Crystal	Symmetry	experiment	Functional	Remark	Result
CdO	Fm-3m	zone-centre LO phonon = 65.5 meV, or 528 cm⁻¹	HSE06+D3	-	NAC-corrected ω_max at Γ 490 cm^-1; longitudinal-optical (LO) phonon frequency at the Brillouin zone center 490 cm^-1
α-KLuW2O8	-	-	HSE06 hybrid DFT	-	NAC-corrected ω_max at Γ 967 cm^-1
EuF2	Fm-3m, #225	zone-centre LO phonon = 347 cm⁻¹ (fluorite, 298 K)	DFT-LDA	the same as without the splitting, since it is a metal in LDA	NAC-corrected ω_max at Γ 299 cm^-1
portlandite (Ca(OH)2)	-	-	r2SCAN meta-GGA	-	NAC-corrected ω_max at Γ 3816 cm^-1
normal spinel MgAl2O4	-	-	PBE+D3	-	NAC-corrected ω_max at Γ 831 cm^-1
normal spinel ZnFe2O4	-	-	r2SCAN meta-GGA	with HSE06's ε∞	NAC-corrected ω_max at Γ 656 cm^-1
LaVO4	P21/c	-	HSE06+D3	-	NAC-corrected ω_max at Γ 984 cm^-1
rock-salt SrSe	Fm-3m, #225	zone-centre LO phonon = 201 cm⁻¹	B3LYP	-	NAC-corrected ω_max at Γ 196 cm^-1; longitudinal-optical (LO) phonon frequency at the Brillouin zone center 196 cm^-1